First-principles data

[r²SCAN] AlGa2N2Sb [P3m1]: mean density of states in a window of roughly ±0.2 eV centred on EF = 0.173 states/eV per atom
[TASK] intermetallic MgPt6Ga [P4/mmm]: mean density of states in a window of roughly ±0.2 eV centred on EF = 0.644 states/eV per atom
[revTPSS] barium yttrium copper germanide (BaYCu2Ge2) [P-3m1]: mean density of states in a window of roughly ±0.2 eV centred on EF = 0.413 states/eV per atom
[HSE06] Pt5PbP [P4/mmm], +1.2% biaxial strain in the (110) plane: mean density of states in a window of roughly ±0.2 eV centred on EF = 0.250 states/eV per atom, strain-induced change in total energy = 5.406 meV/atom, direction-averaged in-plane stress σip (positive for tension) = 4.236 GPa